First-principles data

vapor-phase conversion of TaF$_{5}$ and GeH$_{3}$ into TaF$_{4}$ and GeH$_{3}$F by an abstraction mechanism by ωB97X-D3(BJ) -> Ge-F bond length in the second product (bond formed by the reaction) 1.75 angstrom, MBO of the newly formed Ge–F bond in product 2 0.92, Hirshfeld charge at the Ge center of the second product 0.41 e